Formula; Symmetry; Case; Theory; Result
KPbAs; P6_3mc; -; DFT (PBE); average volume per atom 34.7 Å³/atom
MgZnTi2O6; R3; compare: mixture; LDA against the same mixture; LDA energy relative to the mixture of competing phases 0.0 meV/atom